DFT results

NpOS (space group P4/nmm), (100) surface, 3.7 Å film by DFT (PBEsol) (remark: doubtful) => work function 4.83 eV